compound  symmetry  theory  spin splitting of the valence band [meV]  valence-band spin-splitting coefficient α [eV Å]  spin-splitting energy ΔE (CB) [meV]  conduction band spin splitting parameter α_c [eV Å]
Ba3Sr2CaTe6  #12  r²SCAN + spin-orbit coupling  0.00  0.00  0.00  0.00